Simulation summary

When the (100) facet of CaLa4N4 in I4/m (film thickness 8.2 Å) is calculated with PBEsol, the surface energy per unit area is 0.69 J m-2.

When Ta4C2Se3S in Pm is calculated with rVV10, the density of states N(E) averaged over approximately E_F ± 0.4 eV is 0.239 states/eV per atom and the enthalpy of mixing ΔH_mix from the R-3m end members Ta2CS2 and Ta2CSe2 is -0.056 meV atom⁻¹.